Calculated properties

compound, system, theory, remark, result
"Hf0.5Zr0.5O2 in the tetragonal P42/nmc structure with Sr replacing 3.12% of the cations, charge-balanced by vacancies on 1.56% of the O sites", "epitaxial constraint: polar phase (111), biaxial strain -2%, orientation of lowest energy for this phase, 1 SQS, Zr16Hf15SrO63", DFT (PBEsol), "the same calculation in r2SCAN+rVV10 missed its lab check; the tetragonal cell is distorted, and is tetragonal only on average", energy relative to the polar Pca21 film 10.6 meV per formula unit
the reaction W(CH3)6* → W(CH2)(CH3)5* + H* on Si-terminated tetragonal WSi2(112) precovered with 14.5 Si per nm², 1.24 nm² cell, harmonic transition-state theory on optB88-vdW//rev-vdW-DF2, "the same calculation in rev-vdW-DF2 missed its lab check on clean surfaces' barriers; the search may have missed a lower arrangement of the layer; a lower path, on which other bonds change too, may exist; the barrier may be too low, as DFT didn't follow the whole path; may be too fast, as any rise to the separated fragments isn't counted", log10 of the reaction probability per collision from the gas (300 °C) -13.3